DFT (PBEsol) run on SrMgZnCuSi2 (No. 12) finished: average distance from Zn to its 3 nearest neighbors = 2.453 angstrom, average distance from Cu to its 3 nearest neighbors = 2.394 angstrom